## dried amorphous SiO2 surface exposing strained Si sites (free OH density 1.4 nm⁻²), reaction O-H* + GeCl4 → O-GeCl3* + HCl, 1.45 nm² supercell, gas pressure 10 Pa
transition-state theory on HSE06-D3(BJ)//r2SCAN+rVV10 results
remark: not checked against measurements; one patch of a glass that a learned potential made; the slab has a lower form
Arrhenius desorption energy E_des of the gaseous product, T = 250 °C: 0.22 eV
decadic logarithm of the rate constant for release of the gaseous product from the surface in s⁻¹ at 250 °C: 12.3

## non-crystalline Al2O3 with 7.2 surface OH groups per square nanometer, reaction Mo(MeCp)(CO)2(NO) → Mo(MeCp)(CO)(NO)* + CO (Mo(MeCp)(CO)2(NO) = dicarbonyl(methylcyclopentadienyl)(nitrosyl)molybdenum), 1.11 nm² supercell, gas pressure 10 Pa
transition-state theory on HSE06-D3(BJ)//r2SCAN+rVV10 results
remark: not checked against measurements; one patch of a glass that a learned potential made; the slab has a lower form
Arrhenius desorption energy E_des of the gaseous product, T = 250 °C: 0.12 eV
decadic logarithm of the rate constant for release of the gaseous product from the surface in s⁻¹ at 250 °C: 12.6

## amorphous Si3N4 with 4.3×10¹⁴ cm⁻² NH2 and 4.3×10¹⁴ cm⁻² NH, reaction Ru(tmm)(CO)3 → Ru(tmm)(CO)2* + CO (Ru(tmm)(CO)3 = tricarbonyl(trimethylenemethane)ruthenium), 1.16 nm² supercell, gas pressure 10 Pa
transition-state theory on optB88-vdW//r2SCAN+rVV10 results
remark: not checked against measurements; its edge-sharing tetrahedra may be unusually reactive; one patch of a glass that a learned potential made; the slab has a lower form
Arrhenius desorption energy E_des of the gaseous product, T = 250 °C: 0.18 eV
decadic logarithm of the rate constant for release of the gaseous product from the surface in s⁻¹ at 250 °C: 12.5

## non-crystalline HfO2 with 6.7 surface OH groups per square nanometer, reaction O-H* + HfCp2Cl2 → O-Hf(C5H5)2Cl* + HCl (HfCp2Cl2 = dichlorobis(cyclopentadienyl)hafnium), 1.19 nm² supercell, gas pressure 10 Pa
transition-state theory on rev-vdW-DF2//r2SCAN+rVV10 results
remark: not checked against measurements; one patch of a glass that a learned potential made
Arrhenius desorption energy E_des of the gaseous product, T = 250 °C: 0.39 eV
decadic logarithm of the rate constant for release of the gaseous product from the surface in s⁻¹ at 250 °C: 11.3

## non-crystalline Ta2O5 with 4.7 surface OH groups per square nanometer, reaction O-H* + Mo(NMe2)4 → O-Mo(NMe2)3* + HNMe2 (with further changes of bonds; Mo(NMe2)4 = tetrakis(dimethylamido)molybdenum), 1.27 nm² supercell, gas pressure 10 Pa
transition-state theory on r2SCAN+rVV10 results
remark: not checked against measurements; one patch of a glass that a learned potential made; other bonds change too; the path was followed in a higher electronic state; the slab has a lower form; with estimated vibrations
Arrhenius desorption energy E_des of the gaseous product, T = 250 °C: 0.77 eV
log₁₀ of the Arrhenius prefactor for desorption of the gaseous reaction product, in s⁻¹, at 250 °C: 13.9
decadic logarithm of the rate constant for release of the gaseous product from the surface in s⁻¹ at 250 °C: 6.5

## hydroxylated (-111) surface of monoclinic ZrO2, with 4.5 bridging OH groups per nm², reaction O-H* + Hf(NO3)4 → O-Hf(NO3)3* + HNO3, 1.33 nm² supercell, gas pressure 10 Pa
transition-state theory on r2SCAN+rVV10 results
remark: not checked against measurements
Arrhenius desorption energy E_des of the gaseous product, T = 250 °C: 0.98 eV
log₁₀ of the Arrhenius prefactor for desorption of the gaseous reaction product, in s⁻¹, at 250 °C: 18.4
decadic logarithm of the rate constant for release of the gaseous product from the surface in s⁻¹ at 250 °C: 9.0

## amorphous TiO2 with 4.1 OH per nm², reaction [C2H5O]* + MoO2Cl2 → Cl* + [C2H5O]MoO2Cl at a full inhibitor layer of ethanol (bound by EtOH + OH* → C2H5O* + H2O; 4.1 per nm²), less one molecule per cell,, 1.46 nm² cell, gas at 10 Pa
transition-state theory on optB88-vdW//r2SCAN+rVV10 results
remark: not checked against measurements; in the adsorbed product the ligand only bridges to the surface; one patch of a glass that a learned potential made; with estimated vibrations
Arrhenius desorption energy E_des of the gaseous product, T = 400 °C: 1.47 eV
decadic logarithm of the rate constant for release of the gaseous product from the surface in s⁻¹ at 400 °C: 8.1

## bare Co(0001), reaction [C6H5N]H* + MoO2Cl2 → [C6H5N]MoO2Cl* + HCl at a full inhibitor layer of aniline (bound by aniline → C6H6N* + ½ H2; 2.0 per nm²), 1.47 nm² cell, gas at 10 Pa
transition-state theory on r2SCAN+rVV10 results
remark: not checked against measurements; the separated products may be too high; with estimated vibrations
Arrhenius desorption energy E_des of the gaseous product, T = 400 °C: 0.32 eV
log₁₀ of the Arrhenius prefactor for desorption of the gaseous reaction product, in s⁻¹, at 400 °C: 15.0
decadic logarithm of the rate constant for release of the gaseous product from the surface in s⁻¹ at 400 °C: 12.6